Formula & Symmetry & Method & Calculated energy band gap [eV] \\
\hline
Zn2GeSiAs4 & I-4, #82 & r²SCAN+rVV10 & 1.00 \\
pyrite-type MgSe2 & Pa-3 & G0W0 with spin-orbit coupling & 3.24 \\
Zn3Hg2GeP2Se4 & P-4m2, #115 & DFT-HSE06 & 0.52 \\
Tl2Hf2O5 & P-1 & DFT-HSE06 & 2.26 \\
Ga2Zr6Sc3Ge6Te & Pmmn, #59 & r²SCAN+rVV10 & 0.00 \\
LiHTeO4 & Pc & r²SCAN+rVV10 & 3.22 \\
Ra2P2S6 & R-3m & DFT-HSE06 & 3.35 \\
GaInF4 & Cc, #9 & DD-r²SCANH with spin-orbit coupling & 3.95 \\
MgBF5 & C2/c, #15 & DFT-HSE06 & 10.01 \\
Bi2Ca4S7 & R-3m, #166 & HSE06+D3 & 1.94 \\
GaCr3O6 & Pna21 & DFT-HSE06 & 3.91 \\
NaTi6Ta4V3NS25 & P3 & DFT-r2SCAN & 0.25 \\
Mg7Zn5O12 & P4/mmm & DD-r²SCANH with spin-orbit coupling & 5.17 \\
TlCoO2(OH)2 & Cm & DFT-HSE06 & 2.55 \\
LiV6O7 & R-3 & DFT-HSE06 & 0.81 \\
TaS2Cl2 & C2/m, #12 & DFT-HSE06 & 2.43 \\